Calculated properties

one zinc atom incorporated on the silicon sublattice of NiSi at 1.6 Å below the Ni/Si-terminated (010) face, lattice parameters b < a < c by r2SCAN+rVV10 on rescaled rev-vdW-DF2 geometries (remark: the same calculation in rev-vdW-DF2 missed its lab check on pure metals) => Zn-for-Si substitution energy vs. solid zinc and silicon 0.89 eV, energy change on moving the impurity to this site from an equivalent site 5.0 Å below the surface 0.19 eV
Ta_Ti in TiSi₂(131) (C54 phase, Si/Ti termination, site depth 4.6 Å), a < b < c setting by rev-vdW-DF2 (remark: this method missed its lab check on pure metals) => Ta-for-Ti substitution energy vs. solid tantalum and titanium 0.23 eV